OH-covered β-Ga2O3(010) (terminal hydroxyl density 5.8 nm⁻², bridging hydroxyl density 5.8 nm⁻²), surface O atom (bonded to 2 Ga, and to Zn of the adsorbate; 1.8 Å below the adsorbate-free surface's top heavy atom; one of 2 alike) beside the adsorbed product of the step O-H* + O-ZnEt* → (O)2Zn* + C2H6 (earlier: ZnEt2 binds at O-H and loses Et as C2H6), adsorbed at an areal density of 0.73/nm²
functional: HSE06 ΔSCF on r²SCAN+rVV10 geometries
remark: its lab check passed, but had no case like this; the product may have lower forms
BE(O 1s) relative to E_vac of the surface prior to adsorption (single-line experimental calibration): 535.36 eV
O 1s CLS relative to the substrate component: -0.40 eV

gas-phase abstraction Mo((CH3)3CN)2(N(CH3)2)2 + H → Mo((CH3)3CN)2(CH3NCH2)(N(CH3)2) + H2
functional: PW6B95-D3(BJ)//ωB97X-D3(BJ)
remark: the same calculation in ωB97M-V missed its lab check on transition metals' reaction enthalpies
reaction enthalpy ΔH_r (298 K): -71.5 kJ mol⁻¹

Sb monomer on Zr(0001)
functional: PBEsol
nearest Zr neighbor distance in the transition-state geometry of the most favorable hop: 2.87 Å
h_TS of the easiest hop (zero at the clean surface's outermost atom): 2.24 Å
abs(m_s) of the adatom from Hirshfeld partitioning, saddle point of the lowest-barrier hop: 0.00 μ_B

a shorted capacitor of polar (Pca21) ZrO2 (001) between Mo(110) electrodes, 8 cation planes thick, bcc Mo strained to fit the film, abrupt single-domain model, polarization counted from cubic fluorite, with 1 O added for each outermost cation at its top interface, polarized away from the top interface
functional: TASK on r²SCAN+rVV10 geometries
remark: the same calculation in HSE06 missed its lab check
electron Schottky barrier height with polarization pointing away from the interface: 2.07 eV
n-type SBH (polarization into the interface): 1.67 eV
Φ_p (P pointing away from the interface): 3.04 eV
Φ_p (P pointing toward the interface): 3.44 eV

interstitial H near the interface of amorphous HfO2 on amorphous In2O3, 3.2 Å into the amorphous In2O3 from interface 1, bonded to 1 O at charge +1, bonded to 1 In at charge -1, Fermi level at the VBM of amorphous In2O3, against H2 molecules
functional: HSE06
remark: one site in one model; includes a wider rearrangement of the stack; not checked against measurements
E_form(q = 0): 3.26 eV

TiC in Fm-3m, dissolved Cr, rich limits set by the pure elements or spontaneous vacancies, ignoring other compounds
functional: optB86b-vdW on r²SCAN geometries
remark: not checked against measurements
Q_int (equilibrium, Ti-rich, from the most stable site): 6.15 eV
Q_int (equilibrium, C-rich, from the most stable site): 7.01 eV

O-deficient orthorhombic Pca2_1 ZrO2 with uncompensated vacancies on 3.12% of the O sites, epitaxially constrained to the polar phase's -2% biaxially strained (111) plane, in its own most stable orientation, Zr32O62 cell
functional: r²SCAN+rVV10
remark: not checked against measurements
calculated band gap (counting any defect levels): 1.67 eV

gaseous Pd(MeCp)(allyl), name: (allyl)(methylcyclopentadienyl)palladium
functional: ωB97M-V without VV10//ωB97X-D3(BJ)
remark: not checked against measurements
mean static electronic polarisability: 20.8 Å^3

an intermediate of the gas-phase protolysis Pt(CH3)3Cp + HI → Pt(CH3)2CpI + CH4, singlet, whose only reacting bonds are the old Pt-C and the new H-C
functional: ωB97M-V//ωB97X-D3(BJ)
remark: not checked against measurements
H(298 K) − ΣH(free reactants, 298 K): 84.9 kJ mol⁻¹

H at an interstitial site near the interface between (001)-oriented silicon and its SiO2 overlayer in model 2, 3.9 Å from interface 1 in a-SiO2, bonded to 1 H for q = +1 and to 1 H for q = -1
functional: HSE06
remark: one site in one model; shallow levels aren't counted; its rebonding leaves an atom further out short of a bond; the defect moves or rebonds away from this site
stable charge state q for E_F = E_V (Si): 1 e
stable charge state with the Fermi level at the conduction band minimum of Si: -1 e

Mn substituting for Al at the coincidence interface of Al-terminated θ-CuAl2(001) with Ti(0001), one impurity atom per 1.08 nm², near-coincidence match of 3:15 surface cells, in-plane rotation 15°, misfit accommodated by straining the titanium 0.1% and -3.6%
functional: PBEsol
remark: not checked against measurements; an idealized interface, with no sites tried inside the Ti; the partner has distorted; the interface was relaxed in a higher electronic state
minimum segregation energy over all sites, relative to a substitutional site in bulk CuAl2 (negative if bound): -0.11 eV

Al(CH2CHCH2)(C2H5) adsorbed on Al-terminated NiAl(100)
functional: rev-vdW-DF2
remark: this method missed its lab check; some starts fell apart, so it may be short-lived
formation energy referenced to solid Al and gas-phase CH4 and H2: 2.25 eV

monoclinic ZrO2 in P21/c, H_i–La_Zr, charge -1, spin 1/2, about C1 symmetry, nucleus: Zr with 7 O at 2.06 to 2.28 Å, 3.58 Å from the atom with the most spin
functional: DD-PBE0 on HSE06 geometries
remark: this charge is never the stable one
spin-up minus spin-down electron count in the atom's Voronoi cell: 0.014 electrons

missing O atom with H added, near the boundary of amorphous La2O3 on amorphous HfO2, 0.5 Å into the a-HfO2 from interface 1
functional: HSE06
remark: one site in one model; a metastable level; the glass itself may hold the carrier; this method missed its lab check
(+1/0) charge transition level above the a-La2O3 VBM: 4.34 eV
(0/-1) charge transition level above the a-La2O3 VBM: 4.15 eV

Sn-substituted ZrSi2(021) (Si-terminated, one Si → Sn, site depth 0.4 Å), lattice parameters c < a < b
functional: rev-vdW-DF2
remark: this method missed its lab check on pure metals
substitutional energy of Sn at the Si site (reference states: crystalline α-Sn and Si): -0.44 eV

O-doped AlAs (F-43m, 6.8×10²⁰ cm⁻³, 3.12% of As sites substituted), without spin-orbit coupling, r2SCAN cell size and shape kept as before doping, periodically spaced neutral dopants, local point group 3m
functional: LAK on r²SCAN geometries
remark: not checked against measurements
VBM shift upon doping, with host-core alignment: -0.025 eV
Bloch spectral weight of the VB edge: 89 %
VBM weight on O: 0.6 %
VB edge exchange splitting (minority spin minus majority spin): 0.012 eV
energy shift of the bottom of the conduction band on doping, with the cores of the host atoms lined up: 0.051 eV
spectral weight retained by the conduction band edge: 89 %